Calculated properties

[r2SCAN+rVV10] pristine Ru(0001), HfI4 adsorbed on a full inhibitor layer of butanal (bound by butanal → C4H7O* + ½ H2; 3.8 per nm²), less one molecule per cell,, 1.57 nm² supercell: shortest adsorbate–surface I–Ru distance (I of the adsorbate, Ru of the surface) = 2.67 angstrom, minimum Hf(molecule)–O(inhibitor) distance = 1.98 angstrom, Δz of the precursor's Hf from the undisturbed layer's top heavy atom, positive above it = -0.3 angstrom, Bader charge of the adsorbate = 0.25 e